DFT results

TiWO5 (Cc), biaxially strained by +2.4% in the (100) plane; PBE+U; direction-averaged hole mass mh (harmonic mean) 3.129 m0
α-GaN, biaxially strained by +1% in the (0001) plane; GLLB-SC; direction-averaged hole mass mh (harmonic mean) 0.427 m0 [observed: unstrained GaN (wurtzite, P63mc): hole mass 0.8 m_e]
InGaZnO4 (R3m), -3% uniaxial strain along [0001]; DFT-PBEsol (remark: doubtful); direction-averaged hole mass mh (harmonic mean) 1.054 m0
Cs3SbAsI9 (P3m1); PBE+D3(BJ) (remark: doubtful); direction-averaged hole mass mh (harmonic mean) 1.128 m0
Na3CoO3 (I-43m), -1.5% uniaxial strain along [001]; DFT-PBE (remark: doubtful); direction-averaged hole mass mh (harmonic mean) 2.464 m0
LaSc2BiO6 (R32); DFT-PBE; direction-averaged hole mass mh (harmonic mean) 3.734 m0
Li2SbNbO6 (R-3); DFT (LDA); direction-averaged hole mass mh (harmonic mean) 1.964 m0
PbHg4S5 (Imm2); DFT (LDA); direction-averaged hole mass mh (harmonic mean) 2.256 m0
Lu2ScAlO6 (P-6m2); DFT-PBEsol; direction-averaged hole mass mh (harmonic mean) 1.505 m0; G_Hill 79.67 GPa; Hill-averaged Young's modulus 208.1 GPa; C11 273.4 GPa; C12 138.2 GPa
ScGaAl2N4 (P-42m), strained +2.25% in shear between [001] and [100]; DFT-PBEsol (remark: doubtful); direction-averaged hole mass mh (harmonic mean) 2.232 m0
MnAl2Te4 (Fmm2), biaxially strained by -0.8% in the (001) plane; DFT-PBE (remark: doubtful); direction-averaged hole mass mh (harmonic mean) 0.352 m0
TaNbP2O10 (Pm); DFT-PBE (remark: doubtful); direction-averaged hole mass mh (harmonic mean) 2.567 m0
Y2ScInN4 (Pmmm), strained +2.25% in shear between [100] and [010]; DFT-PBE; direction-averaged hole mass mh (harmonic mean) 0.361 m0; energy relative to the unstrained structure 2.687 meV atom⁻¹; τ 2.809 GPa
Sr2HfSnO6 (I4/m); DFT-PBEsol (remark: doubtful); direction-averaged hole mass mh (harmonic mean) 2.012 m0
AlB2N3 (Cmc21), at 4 GPa; DFT-r2SCAN (remark: doubtful); direction-averaged hole mass mh (harmonic mean) 1.061 m0
HfTiO4 (P2/c), +0.5% strain applied along the [001] axis; DFT-PBE (remark: doubtful); direction-averaged hole mass mh (harmonic mean) 1.736 m0